Computed values

* InGaZnO4 in a low-density amorphous state at 4.75 g/cm³, In atom (bonded to 5 O at 2.00 to 2.43 Å), non-defective cell, melt-quench realization 6: HSE06 on r2SCAN geometries (remark: such values missed their lab check, which had only other elements; a learned potential made the glass) quadrupole coupling C_Q of ¹¹⁵In -363 MHz